Simulation summary

* Cu₂MnGa intermetallic (space group Fm3̄m, #225), ++−− spin pattern: MS-B86bl total magnetic moment per atom 0.00 μ_B/atom
* Ni₈CuAu₃ intermetallic (space group P6̄m2, #187): DFT-r2SCAN total magnetic moment per atom 0.44 μ_B/atom
* cesium sodium samarium chloride (Cs₂NaSmCl₆) (space group Fm3̄m, #225): SCAN+rVV10 total magnetic moment per atom 0.50 μ_B/atom
* Sc2Fe2CoAl (space group C2/m), +2% biaxial strain in the (100) plane: DFT-r2SCAN total magnetic moment per atom 0.66 μ_B/atom
* chromium cobalt carbide (Cr₂Co₂C) (space group R3̄m, #166): DFT-PBEsol total magnetic moment per atom 0.50 μ_B/atom
* K2NiF4-type La₂NiO₄, [001] axis strained uniaxially by +1.5%: DFT-PBEsol (remark: not the ground state) total magnetic moment per atom 0.06 μ_B/atom
* LuNi5 (space group P6/mmm): DFT-r2SCAN total magnetic moment per atom 0.31 μ_B/atom
* Zr4CrN5 (space group R-3m): DFT-r2SCAN total magnetic moment per atom 0.23 μ_B/atom
* ordered MnAl₀.₅Ga₀.₅ (space group P4/mmm, #123): DFT (LDA) (remark: doubtful: it relaxed to a cell whose proportions differ from the given one's by over 8%) total magnetic moment per atom 1.07 μ_B/atom
* CoPt₂ intermetallic (space group I4/mmm, #139), (001) plane strained biaxially by -1%: DFT (LDA) total magnetic moment per atom 0.83 μ_B/atom
* iron germanide (FeGe₂) (space group C2/m, #12): DFT-r2SCAN total magnetic moment per atom 0.36 μ_B/atom
* LiFeBr2I2 (space group C2), -0.75% biaxial strain in the (001) plane: vdW-DF2 total magnetic moment per atom 0.00 μ_B/atom
* ordered Mn₃Si₁.₅Ge₀.₅ (space group R3m, #160), external pressure of 12 GPa: DFT-r2SCAN total magnetic moment per atom 0.94 μ_B/atom
* Co₃PtNi₂ intermetallic (space group I4₁/amd, #141), (001) plane strained biaxially by +2.4%: DFT-PBEsol total magnetic moment per atom 1.15 μ_B/atom
* Fe₆PtPdIr₂ intermetallic (space group P4mm, #99): DFT-PBEsol (remark: not the ground state) total magnetic moment per atom 1.51 μ_B/atom
* Fe₄CoNi₂ intermetallic (space group Fmm2, #42), +3% (001) biaxial strain, out-of-plane dimension fixed: DFT-HSE06 total magnetic moment per atom 2.17 μ_B/atom
* Sc₂IrRuCo₄C₂ (space group I4/mmm, #139): DFT-r2SCAN total magnetic moment per atom 0.44 μ_B/atom
* VBPO (space group P4/nmm, #129): DFT-PBEsol total magnetic moment per atom 0.60 μ_B/atom
* cadmium iron oxide (CdFe₂O₄) (space group Imma, #74), keeping the MgFe₂O₄ lattice: vdW-DF-cx total magnetic moment per atom 0.02 μ_B/atom
* MnPt₄Cd₃ intermetallic (space group Pmmm, #47): DFT-HSE06 total magnetic moment per atom 0.60 μ_B/atom
* chromium zinc oxide (CrZnO₂) (space group R3̄m, #166): DFT-r2SCAN total magnetic moment per atom 0.64 μ_B/atom
* GdRu2GeSi (space group I4mm): PBEsol+SOC total magnetic moment per atom 1.41 μ_B/atom
* tantalum vanadium titanium selenide (TaVTi₂Se₈) (space group P1̄, #2), keeping the TaVSn₂Se₈ lattice: DFT-HSE06 total magnetic moment per atom 0.17 μ_B/atom
* barium iron tantalum oxide (Ba₂FeTaO₆) (space group P4/mmm, #123), keeping the Sr₂FeTaO₆ lattice: DFT-r2SCAN (remark: doubtful: the k-mesh, or the interpolation on it, may be too coarse) total magnetic moment per atom 0.47 μ_B/atom